Computed values

- amorphous GeSe2, reaction Se-Se + HBr → Se-Br + H-Se of one molecule with one Se-Se bond, at one 2.34 Å bond picked as typical, with the attacked Se bonded to 1 Se and 1 Ge, and the leaving Se to 1 Se and 1 Ge at an angle of 102° to the bond: r2SCAN+rVV10 (remark: a learned potential made the glass; the attacked bond doesn't fully break) ZPVE contribution to the reaction energy ΔE$_r$ (w.r.t. the gas-phase reactant and guest-free glass) 0.05 eV
- a-InZnO (In:Zn = 1:1), Zn atom (bonded to 4 O; 2.13 Å from the defect) at an O vacancy (charge +2; the missing O was bonded to 1 In and 2 Zn; nearest metals Zn at 2.1 Å, Zn at 2.1 Å, In at 2.5 Å, In at 3.4 Å and Zn at 3.5 Å): HSE06 on r2SCAN geometries (remark: such values missed their lab check; a learned potential made the glass) electric quadrupole interaction constant C_Q(⁶⁷Zn) -18.5 MHz
- reaction 2 WO2Cl2(g) → W(s) + WOCl4(g) + 3/2 O2(g): CCSD(T) with measured sublimation enthalpies Δ$_r$H(298 K) 7.83 eV
- decomposition of surface-bound CCHCHCHCHC to surface-bound CCHCHCHCC and H on Ir(111) with 3.9 coadsorbed N atoms per nm², lateral cell area: 1.03 nm²: rev-vdW-DF2 (remark: this method missed its lab check on clean surfaces' barriers; the layer rearranges into a higher form than its reference, and a lower one may exist) energy barrier for the surface reaction from the adsorbed initial state 1.63 eV
- a-InGaZnO (In:Ga:Zn = 1:2:1), In atom (neighbours O at 2.11, 2.19, 2.19, 2.26, 2.29 and 2.35 Å; nearest metal Ga at 3.12 Å; 4.2 Å from the defect) at an O vacancy with one H 3.7 Å away (charge 0; as H on metal; the missing O was bonded to 1 In and 2 Ga; the metals nearest to the vacant site are In at 1.7 Å, Ga at 1.8 Å, In at 2.7 Å, Ga at 2.8 Å and Ga at 3.2 Å): HSE06 on r2SCAN geometries (remark: a learned potential made the glass; it may ionize in a larger cell; this form is never the stable one in HSE06) integrated s spin density within the atom's PAW sphere 0.005 electrons, on-site p spin magnetisation within the PAW radius 0.002 electrons, n$_d$↑ − n$_d$↓ in the atom's PAW sphere 0.000 electrons
- fragmentation of surface-bound AlH(CH$_3$)$_2$ into AlH(CH$_3$) and CH$_3$ adsorbates on Al-terminated Al$_3$Ti(110) after preadsorption of 6.4 × 10¹⁴ I atoms/cm², lateral cell area: 1.4 nm²: harmonic transition-state theory on optB88-vdW//rev-vdW-DF2 (remark: the same calculation in rev-vdW-DF2 missed its lab check on clean surfaces' barriers; the layer has a lower arrangement that the search missed; the surface itself rearranges; counts from the reactant's rearranged layer; any barrier to entering the layer is left out) log10(s$_r$) at 300 °C, with s$_r$ the reactive sticking coefficient without blocking by the layer -2.4
- a-InGaZnO (In:Ga:Zn = 3:1:1), O atom (bonded to 2 In and 2 Ga; 3.02 Å from the defect) at an O vacancy holding one H (charge -1; as H on metal; the missing O was bonded to 2 In and 1 Ga; nearest metals In at 2.0 Å, Ga at 2.2 Å, In at 2.3 Å, In at 3.4 Å and Ga at 3.6 Å): LAK on r2SCAN geometries (remark: such values missed their lab check; a learned potential made the glass; metals trap two of the electrons, and in HSE06 such forms are almost never as stable as charge +1) ¹⁷O NMR quadrupolar coupling parameter C_Q 4.20 MHz
- p(2×2)-reconstructed Si(100) (initially bare, buckled dimers) after an uptake of 10.2 Cl atoms nm⁻², one impact of a neutral 15 eV Ar atom, normal incidence, aimed 0.1 Å from the highest Si atom, on a line passing 1.85 Å from an Cl 1.0 Å above the top and 0.10 Å from an Si at the top, slab at 0 K, at the moment of greatest force on the projectile: DFT-r2SCAN (remark: not checked against measurements; one trajectory, not a mean) potential energy with respect to the substrate at rest and the projectile at infinite separation 9.31 eV
- amorphous GaF3, reaction Ga* + 3 F* + 3 C2H6(g) → Ga vacancy + Ga(C2H5)3(g) + 3 HF(g) at a top Ga atom (originally bonded to 5 F), 1.39 nm² cell: ωB97M-V//r2SCAN+rVV10 (remark: r2SCAN+rVV10 missed its lab check on which materials etch; one site of one small amorphous model) overall ΔE per removed atom 5.98 eV
- Pt (Fm-3m), Rh on Pt's site at the intrinsic stacking fault on (111): DFT-r2SCAN (remark: this method missed its lab check; this method probably overstates the magnetism) Δγ per 1% of sites (dilute random solution estimate) -1.6 mJ/m²
- reaction SiH4* + Cl* → SiH3* + HCl* on Ru/Si-terminated CsCl-type RuSi(110) precovered with 7.2 Cl per nm², lateral cell area: 0.97 nm²: harmonic transition-state theory on optB88-vdW//rev-vdW-DF2 (remark: the same calculation in rev-vdW-DF2 missed its lab check on clean surfaces' barriers; an adsorbed state may be short-lived; the surface itself rearranges; the layer rearranges into a higher form than its reference, and a lower one may exist) log10 of the reverse rate constant in s⁻¹ at 300 °C, per site at unit coverages 6.7
- hydroxylated α-cristobalite SiO$_2$(101) (single silanols, 4.9 OH/nm²), band of the Hf-O stretch of O bonded to C and Hf (mixed with the O-C stretch of CH3 bonded to O; 2 modes per cell) at the reacting site before the step O-Hf(OMe)3* + H2S → O-Hf(OMe)2(SH)* + MeOH (earlier: Hf(OMe)4 monomer binds at O-H and loses OMe as MeOH), A$_{cell}$ = 1.6 nm²: DFT-PBEsol (remark: not checked against measurements; less sure, as it couples to atoms that were held) infrared band strength per cell for out-of-plane polarisation 30 km/mol
- amorphous In-Ga-Zn oxide (In:Ga:Zn = 4:1:1), Ga atom (bonded to 4 O at 1.83 to 1.94 Å), defect-free, quenched sample 6: DFT-r2SCAN (remark: such values missed their lab check; a learned potential made the glass; the sign means little, as η is near 1) C_Q(⁷¹Ga) 16.7 MHz, asymmetry η$_Q$ of the quadrupole coupling tensor 0.98
- the reaction SiCH3* + H* → CH4* + Si* on Co/Si-terminated CoSi2(110): rev-vdW-DF2 (remark: not checked against measurements) ΔE$_r$ (each adsorbed species calculated separately) 0.59 eV
- monoclinic HfO$_2$, complex of sulfur at the oxygen position and lutetium at the hafnium position, net charge +3, at the O lattice position having 3 Hf atoms 2.04 to 2.14 Å away: DFT-r2SCAN Bader effective charge of an individual O atom at a distance of 1.4 Å from the defect center -1.30 e, Bader effective charge of an individual O atom at a distance of 2.1 Å from the defect center -1.32 e, Bader effective charge of an individual O atom at a distance of 2.2 Å from the defect center -1.36 e, average Bader charge of 2 Hf atoms 2.8 Å from the defect center 2.54 e, Bader effective charge of an individual O atom at a distance of 2.8 Å from the defect center -1.36 e, Bader effective charge of an individual O atom at a distance of 2.9 Å from the defect center -1.28 e
- H-terminated Ge(100)-(2×1) (one H per dimer atom), etch step (*Ge)2(*GeH)GeCl + H2O(g) → (*Ge)2GeCl(OH) + *GeH2 (H2O breaking the Ge-Ge dimer bond), 1.28 nm² slab model: HSE06-D3(BJ)//r2SCAN+rVV10 with a ωB97M-V cluster correction (remark: not checked against measurements) pre-reaction adsorption energy (negative = favorable) -0.27 eV, ΔE$_{rxn}$ from isolated reactants to product -0.13 eV
- TiN(001)/a-HfO$_2$/a-SiO$_2$/TiN(001) with 1.7 nm⁻² of excess O, Ti atom (bonded to 5 N at 2.05 to 2.25 Å and 1 Si at 2.87 Å; 1.9 Å from the defect's centre; in the electrode's outer plane against the amorphous SiO2) at an O vacancy (2.0 Å into the amorphous SiO2 from the electrode's outer plane) in a stack: LAK ΔSCF on r2SCAN geometries (remark: atoms' shifts narrowly missed their lab check; one small model of the interface; the stack has a lower, rebuilt form) Ti 2p binding energy shift with respect to the same atom without the defect -0.54 eV
- the gas-phase silylation GeH4 + Si2Cl6 → GeH3SiCl3 + SiHCl3: r2SCAN-D4//ωB97X-D3(BJ) (remark: not checked against measurements) ΔH‡(298 K) relative to separated reactants on the singlet surface 261.4 kJ mol⁻¹
- NH$_3$ adsorbed on Ru(10-15) precovered with 2.4 Me-amd per nm², 1.69 nm² cell, Me-amd: N,N'-dimethylacetamidinate: rev-vdW-DF2 net Bader charge of the adsorbate 0.10 e, change in surface work function after adsorption -0.12 eV, highest unscaled harmonic adsorbate frequency ω$_{max}$ 3414 cm^-1
- shorted parallel-plate capacitor made of (0001)-oriented WZ ZnO and (111)-oriented, carbon-terminated TaC electrodes, thickness 8 cation planes, B1-TaC strained in plane to the ferroelectric, atomically sharp interfaces, monodomain: LDA on r2SCAN+rVV10 geometries (remark: the same calculation in HSE06 missed its lab check; carriers spilled into the film in r2SCAN+rVV10, so barriers and fields reflect a pinned band edge, not the interface) conduction-band offset from the electrode Fermi level (P away from the interface) -1.20 eV, n-type Schottky barrier with polarisation pointing towards the interface 0.26 eV, hole barrier height for polarization directed away from the interface 1.94 eV, φ$_{Bp}$ at the interface where P points from the film into the electrode 0.49 eV
- a-InGaZnO$_4$ (cooling rate 270 K/ps), O atom (bonded to 2 In and 2 Zn; 3.59 Å from the defect) at an O vacancy with one H 3.0 Å away (charge -1; as H on metal; the missing O was bonded to 1 In, 1 Ga and 1 Zn; the metals nearest to the vacant site are Zn at 1.6 Å, In at 2.0 Å, Ga at 2.5 Å, Zn at 3.1 Å and Zn at 3.5 Å): DFT-r2SCAN (remark: not checked against measurements; a learned potential made the glass; it may ionize in a larger cell; metals trap two of the electrons, and in HSE06 such forms are almost never as stable as charge +1; includes a lasting rearrangement of the glass; without the cell's charged background, about 0.2 eV higher per unit of positive charge; with the core hole its sign may differ) initial-state ΔBE(O 1s) vs. the O mean in the defect-free film -0.08 eV, initial-state oxygen 1s core-electron binding energy minus that of the same atom without the defect -0.01 eV
- HfO$_2$ on (001) germanium, O atom (bonded to 2 Hf at 1.95 to 2.01 Å with an angle of 166°; 3.6 Å from the defect's centre; 2.5 Å into the amorphous HfO2 from the interface) at a Ge dangling bond (backed by two Ge and one O) with added Cl (charge 0; 0.1 Å into the amorphous HfO2 from the interface) in a stack: PBEsol ΔSCF on HSE06 geometries (remark: atoms' shifts narrowly missed their lab check; one small model of the interface) O 1s binding energy shift with respect to the same atom without the defect -0.37 eV, initial-state O 1s binding energy shift relative to the same atom in the defect-free structure -0.28 eV, final-state component of the O 1s CLS vs. the same atom in the defect-free cell -0.09 eV
- F at a subsurface interstitial site of the Al/Co-terminated CoAl(110) surface, least strongly bound atom of the F adlayer (10.3 nm⁻², 7 per cell), lowest-energy site at a depth of 2.15 to 4.3 Å, other adatoms remaining on the surface: r2SCAN+rVV10 on rescaled rev-vdW-DF2 geometries (remark: the same calculation in rev-vdW-DF2 missed its lab check on pure metals; the slab may have a lower magnetic state; reference state: magnetic, but relaxed without spin; reference state: metastable, as a structure with another adatom moved lies lower) E$_{rel}$ with respect to F_ads 4.41 eV
- Mo_2 on clean β-Si$_3$N$_4$(0001), most stable cluster geometry obtained, surface reaction not included: HSE06+D3(BJ)//r2SCAN+rVV10 (remark: the same calculation in r2SCAN+rVV10 missed its lab check; an atom lies within the surface; the surface is metastable, as it has a lower form) cohesive energy per atom of the adsorbed cluster, including its bonding to the surface, vs. free atoms (positive = bound) 5.20 eV
- 2L WSSe (SWSe–SeWS, AbA BcB stacking), at 2 GPa vertical pressure, sites listed from the bottom up, capitals for anions: rev-vdW-DF2 with spin-orbit coupling (remark: not checked against measurements) vacuum-aligned VBM at Γ (upper-side vacuum) -5.788 eV, projected weight of the highest-energy valence band state on layer 1 from the bottom 44 %, projected weight of the highest-energy valence band state on layer 2 from the bottom 56 %, E$_{CBM}$(0.55 Γ→K) − E$_{vac}$ (top side) -4.580 eV, fraction of the CBM probability density in layer 1 from the bottom 62 %, fraction of the CBM probability density in layer 2 from the bottom 38 %
- SiOCN (amorphous, 11 at% H, model formula Si$_{40}$O$_{40}$N$_{18}$C$_{10}$H$_{14}$), reaction Si-N + H2S → Si-SH + H-N of one molecule with one Si-N bond, one representative scissile bond of 1.81 Å making angles of 106° and 127° at N, first shells: 2 O and 2 N around the attacked Si, 3 Si around the leaving N: transition-state theory on r2SCAN+rVV10 (remark: not checked against measurements; the glass is a bond-switching model; no tunnelling or back reaction) log10 prefactor (s⁻¹, incl. ZPE term, 25 °C) 12.5, log10 of the reaction rate constant k in s⁻¹ at 400 °C, starting from the molecular precursor state beside the bond -6.5, log₁₀ k$_{eff}$ (effective rate per bond in s⁻¹, equilibrium with 1 bar gas, 400 °C) -11.2, log10 prefactor (s⁻¹, incl. ZPE term, 400 °C) 11.9, log10 of the reaction rate constant k in s⁻¹ at 900 °C, starting from the molecular precursor state beside the bond 1.1, log₁₀ k$_{eff}$ (effective rate per bond in s⁻¹, equilibrium with 1 bar gas, 900 °C) -4.3
- the aqueous equilibrium [Fe(C2H8N2)(H2O)4]²⁺ ⇌ [Fe(C2H8N2)(OH)(H2O)3]⁺ + H⁺, ligand, in any protonation state: ethylenediamine: ωB97M-V/C-PCM//B3LYP-D4 with no outer waters and a literature proton hydration energy (remark: the same calculation in ωB97M-V/SMD missed its lab check) pK_a at 25 °C 7.8
- cassiterite (SnO$_2$), cobalt at the tin position, charge state +1, spin S = 1, roughly C2v local symmetry: DD-PBE0 on HSE06 geometries (remark: the ground state is unsure) total spin population on the Co atoms 0.99 electrons, total spin population on the O atoms 1.02 electrons, total spin population on the Sn atoms -0.02 electrons
- zinc-blende BP, hydrogen at the phosphorus position, 1E20 defects/cm3 of charge +2, H relaxes away from the ideal site, phonon scattering by carriers not included: PBEsol (partly with r2SCAN force constants) + T-matrix and Boltzmann transport (remark: the same calculation in r2SCAN missed its lab check on dopants that give free carriers; from a small supercell, whose images affect the defect strongly) phonon heat conductivity at a temperature of 200 K 197 W/m·K, phonon heat conductivity at a temperature of 400 K 101 W/m·K, phonon heat conductivity at a temperature of 600 K 75.6 W/m·K
- a-InGaZnO (In:Ga:Zn = 2:1:2), Zn atom (bonded to 4 O; 3.67 Å from the defect) at an O vacancy with one H 2.2 Å away (charge -1; as H on metal; the missing O was bonded to 1 In and 3 Zn; the metals nearest to the vacant site are Zn at 1.5 Å, In at 1.9 Å, Zn at 2.4 Å, Zn at 2.5 Å and Zn at 3.7 Å): LAK on r2SCAN geometries (remark: such values missed their lab check; a learned potential made the glass; metals trap two of the electrons, and in HSE06 such forms are almost never as stable as charge +1) electric quadrupole interaction constant C_Q(⁶⁷Zn) -22.7 MHz
- cubic Y$_2$O$_3$, tin at the yttrium position, 6-fold O-coordinated Y site, mean distance 2.28 Å, total magnetic moment 1 μB for q = 0 and 0 μB for q = -1: DFT-r2SCAN (remark: one charge is never the lowest (negative U)) mass-weighted displacement ΔQ between charge states 0 and -1 3.27 amu^½ Å, peak atomic displacement for the 0/-1 charge-state pair 0.36 angstrom
- amorphous SiO$_2$ on an amorphous InGaZnO$_4$ substrate (structural model 2), O vacancy with 2 N in place of 2 O beside it (charge 0; 1.3 Å into the amorphous InGaZnO4 from the interface; nearest its centre are Zn at 0.9 Å, N at 1.5 Å and N at 2.1 Å) in a stack: PBEsol on HSE06 geometries (remark: atoms' shifts narrowly missed their lab check; one small model of the interface; includes a wider rearrangement of the stack; atoms move off their sites) defect-induced Zn 2p BE shift in the initial-state approximation (one atom, 0.9 Å from the defect center) 0.29 eV, defect-induced Zn 2p BE shift in the initial-state approximation (one atom, 2.4 Å from the defect center) 0.05 eV, defect-induced In 3d BE shift in the initial-state approximation (one atom, 2.8 Å from the defect center) 0.28 eV, defect-induced O 1s BE shift in the initial-state approximation (one atom, 2.9 Å from the defect center) -0.46 eV, defect-induced Si 2p BE shift in the initial-state approximation (one atom, 2.9 Å from the defect center) -0.48 eV, defect-induced O 1s BE shift in the initial-state approximation (one atom, 3.1 Å from the defect center) -0.26 eV